Computed values

Q: What does r2SCAN give for a neutral missing nitrogen atom (next to 6 Ta) in NbTa2N3 (No. 194) (48-atom supercell, referenced to the pure elements)?
A: The E_f is 3.52 eV.

Task: estimate the HSE06 result for a neutral interstitial hydrogen atom in PtY8Se3S4 (No. 166) (32-atom supercell, referenced to the pure elements) (remark: doubtful: it includes the strain energy of another functional's geometry).
Answer: E_f -0.30 eV

Task: estimate the MACE-MPA-0 (machine-learned potential) result for a neutral niobium antisite on the molybdenum site in Mo2NbTiN4 (No. 187) (32-atom supercell, referenced to the pure elements).
Answer: E_f -1.19 eV

Q: What does PBEsol give for a neutral cadmium antisite on the tellurium site (next to 1 Cd and 3 Pb) in Cd2PbTe3 (No. 31) (24-atom supercell, referenced to the pure elements)?
A: The E_f is 1.73 eV.